DFT results

r²SCAN run on Ni₉TiSb₂ (P4/mmm), neutral Ti on the Ni site (Ti_Ni) (site 4 of 4), 48-atom cell finished: density of states N(E) averaged over approximately E_F ± 0.4 eV = 0.680 states/eV per atom
optPBE-vdW run on GaCo₄Y₄ (C2/m) finished: density of states N(E) averaged over approximately E_F ± 0.4 eV = 1.023 states/eV per atom
HSE run on Sc₂CaO₄ (Cmcm), Cd on the Ca site (Cd_Ca), 1 in 6 (remark: doubtful: it includes the strain energy of another functional's geometry) finished: substitution energy = 4.26 eV
TM run on Tl₃AgTe₂(100) (P2₁/c), 9.9 Å film finished: electron affinity χ = 3.59 eV